When Hf2ZrTiO8 (I-4) is calculated with GGA-PBEsol (remark: doubtful: the cell and its end members may not have kept one structure), the mixing enthalpy with respect to I41/a HfZrO$_4$ and I41/a HfTiO$_4$ is 3.828 meV/atom.